Formula; Symmetry; Case; Method; V/N [A^3/atom]
HfB12; Fm-3m; -; DFT-PBEsol; 8
rhombohedral Mo1 Ta7; R3̄m; +3.6% [11̄00] uniaxial strain; EAM (force field); 18
orthorhombic Al1 Ga1 Hf6 N2; Amm2; -; DFT (r2SCAN); 16
tetragonal Cd2 In1 K1 S4; I4̄2m; -; DFT-PBEsol; 27